DFT results

Calculations on PbGe2 (P-3m1) (using the SnGe2 cell parameters) with v2-sregTM yield a density of states within about 0.2 eV of the Fermi level of 0.115 states/eV per atom. Calculations on Ca4MgTe5 (Immm) with DFT (r2SCAN) yield a lowest optical phonon at the zone centre (negative if imaginary) of -39.51 cm⁻¹, a mean electronic relative permittivity of 6.190 and a long-wavelength refractive index (mean over directions) of 2.488. With DFT (PBEsol), we obtain for SrAl2C2 (P-3m1) a lowest optical phonon at the zone centre (negative if imaginary) of 143.5 cm⁻¹, a mean lattice thermal conductivity at 300 K of 19.84 W/(m K), a lattice thermal conductivity across the c axis at 300 K of 23.00 W/(m K) and a mean lattice thermal conductivity at 300 K with a single isotope of each element of 20.00 W/(m K). With MACE-MPA-0 (machine-learned potential), we obtain for Pb3CGe2 (I-4m2) an elastic constant C44 of 22.32 GPa, a Poisson's ratio (Hill average) of 0.336, a longitudinal speed of sound in a polycrystal of 2.926 km/s, a transverse speed of sound in a polycrystal of 1.455 km/s and an elastic Debye temperature of 162.2 K. With DFT (r2SCAN), we obtain for HfCrPt4 (Pmmm) (remark: not the ground state; doubtful) a bulk modulus of 201 GPa. Calculations on Mg2Zn2SeTe3 (Cm) with hybrid DFT (HSE06) yield a calculated band gap of 2.22 eV. With PET-OMat-S (machine-learned potential), we obtain for RbAg3Te2 (P-3m1) (remark: without LO-TO splitting) a top optical phonon of 214 cm⁻¹. With TASK, we obtain for Na2LaO6I (R-3) a hole mass (harmonic mean over directions) of 2.147 m_e. Calculations on Sr3Sn2O7 (Cmmm) (using the Ba3Sn2O7 cell parameters) with DFT (r2SCAN) yield a lowest optical phonon at the zone centre (negative if imaginary) of -35.83 cm⁻¹, a mean electronic relative permittivity of 3.665 and a long-wavelength refractive index (mean over directions) of 1.914. Calculations on Na2ThPbSeS3 (Pm) with hybrid DFT (HSE06) yield a volume of 25.9 Å³ per atom. With TM, we obtain for CsK2Bi (Fm-3m) a volume of 41.0 Å³ per atom. Calculations on NaK2OCl (P4/mbm) with SevenNet-l3i5 (machine-learned potential) (remark: without LO-TO splitting) yield a top optical phonon of 431 cm⁻¹. Calculations on Hf3TiPd2 (P4mm) with DFT (r2SCAN) yield a lattice constant a of 3.223 Å, a lattice constant c of 10.66 Å, a density of 11.94 g/cm³, a mean distance to the nearest neighbour of 2.831 Å, a shortest distance from Hf to its first shell of neighbours of 2.858 Å and a longest distance from Hf to its first shell of neighbours of 3.493 Å. With DFT (LDA), we obtain for nickel trifluoride (R-3c) (using the PdF3 cell parameters) a density of states within about 0.2 eV of the Fermi level of 0.688 states/eV per atom and a largest spin moment on one atom of 0.790 μB. Calculations on GaAl5Sb6 (C222) with DFT (PBEsol) (remark: without LO-TO splitting) yield a top optical phonon of 334 cm⁻¹. With DFT (PBEsol), we obtain for ZrMo2C (Cmmm) (using the ZrTa2C cell parameters) a density of states within about 0.2 eV of the Fermi level of 0.949 states/eV per atom, a mean Fermi velocity of 3.137 10⁵ m/s, a Drude plasma energy (mean over directions) of 4.537 eV and a resistivity times mean free path, ρλ (mean over directions) of 9.001 10⁻¹⁶ Ω m².